DFT results

Task: estimate the r2SCAN result for Ta₇Zn₆ [R3̄m, No. 166].
Answer: volume 16 Å³/atom

Q: What does OFR2 give for Fe₂Cu₃Ge [P6₃/mmc, No. 194]?
A: The net moment is 0.9 μB/atom.

Q: What does WC give for Pd₃Ga [Pm3̄m, No. 221]?
A: The bulk modulus is 191 GPa.

Task: estimate the r2SCAN+D3(BJ) result for ZrTaSn₂S₈ [P2/m, No. 10] ((100) biaxial strain, ε = -1.2%).
Answer: density of states within about 0.4 eV of the Fermi level 0.190 states/eV per atom, energy relative to the unstrained cell 1.842 meV/atom and mean in-plane stress, positive in tension -1.062 GPa